Computed values

Within rev-vdW-DF2, SiBr2I2 on the Mo/Si-terminated (110) surface of tetragonal MoSi2 is found to have a minimum bond length from adsorbed-species bromine to surface molybdenum of 2.67 Å, a shortest Si_ads–Si_surf distance of 2.58 Å, a minimum bond length from adsorbed-species iodine to surface molybdenum of 2.82 Å, a length of the longest Br-Si bond within the adsorbed species of 2.52 Å and a silicon–iodine bond length in the adsorbate of 2.74 Å.